Simulation summary

Formula  Symmetry  Functional  Energy of mixing from Nb and Ta in the Fd-3m structure [meV/atom]
ordered Ta$_{0.5}$Nb$_{0.5}$  #166  RPA@r2SCAN  -10.46